Q: What does rev-vdW-DF2//r2SCAN+rVV10 give for a neutral Sn atom on Si's site in 4H-SiC(000-1):H surface (lateral cell size 0.98 nm²) (remark: r2SCAN+rVV10 missed its lab check)?
A: The segregation energy from the sixth atomic layer to the second atomic layer (negative if favourable) is -0.17 eV and the segregation energy from the sixth atomic layer to the fourth atomic layer (negative if favourable) is 0.01 eV.